First-principles data

- beta-PbF2 (111), top Pb atom (originally bonded to 7 F) carrying 2 Br (the surface has 2 F fewer), in-plane supercell area: 1.35 nm2: r2SCAN+rVV10 Bader charge of the Pb atom 1.49 e, total Bader charge of the ligands -1.37 e, outward displacement of the Pb atom -0.15 Å, length of the Pb atom's shortest bond to the surface 2.37 Å, number of the Pb atom's remaining bonds to the surface 5